Within GGA-PBEsol, trigonal Sn2CuAu (#149) is found to have a ΔHf of -0.13 eV per atom.
Within LDA, orthorhombic SnGeSe2 (#36) is found to have a ΔHf of -0.35 eV per atom.
Within GGA-PBE, ZnGeO3 (Ibam) is found to have a ΔHf of -1.54 eV per atom.
Within GGA-PBE, rhombohedral Zn3Cd2S4Se (#160) (remark: doubtful: it includes the strain energy of another functional's geometry) is found to have a ΔHf of -0.72 eV per atom.